DFT results

Pt2AuAl (I4/mcm) was studied in r2SCAN, where its magnetic moment equals 0.00 μB/atom.
SnSi₂N₄ (#227) was studied in r2SCAN, where its magnetic moment equals 0.00 μB/atom.
Within PBEsol, WPt₂ (#71) is found to have a magnetic moment of 0.00 μB/atom.
BaThAs₂ (#166) was studied in HSE06, where its magnetic moment equals 0.00 μB/atom.